Within r²SCAN, a free-standing (001) slab, 1.94 nm thick, of Al3Zr (zirconium trialuminide) (I4/mmm, No. 139) (D0₂₃, 13 atomic layers, symmetric Al termination, cleaved 2.14 Å above the next Al–Zr plane) is found to have a relaxed interlayer spacing (layers 1 and 2 from the top) of 2.087 Å, a relaxed interlayer spacing (layers 2 and 3 from the top) of 0.056 Å and a relaxed interlayer spacing (layers 3 and 4 from the top) of 2.058 Å.
Within r²SCAN, a free-standing (0001) slab, 1.48 nm thick, of VSi2 (vanadium disilicide) (P6222, No. 180) (number of atomic layers N = 7) (remark: magnetic here, unlike the bulk, perhaps spuriously) is found to have a relaxed interlayer spacing (layers 1 and 2 from the top) of 2.125 Å, a relaxed interlayer spacing (layers 2 and 3 from the top) of 2.113 Å and a relaxed interlayer spacing (layers 3 and 4 from the top) of 2.112 Å.
A free-standing (110) slab, 1.12 nm thick, of W (tungsten) (Im-3m, No. 229) (5 atomic planes, ordered array of 7 O adatoms per nm² on the upper surface) was studied in r²SCAN, where its relaxed interlayer spacing (layers 1 and 2 from the top) equals 2.200 Å, its relaxed interlayer spacing (layers 2 and 3 from the top) equals 2.251 Å and its relaxed interlayer spacing (layers 3 and 4 from the top) equals 2.251 Å.
Within r²SCAN, a free-standing (100) slab, 1.18 nm thick, of ScAl (Pm-3m, No. 221) (7-atomic-layer slab with two Al-terminated surfaces) is found to have a relaxed interlayer spacing (layers 1 and 2 from the top) of 1.519 Å, a relaxed interlayer spacing (layers 2 and 3 from the top) of 1.706 Å and a relaxed interlayer spacing (layers 3 and 4 from the top) of 1.728 Å.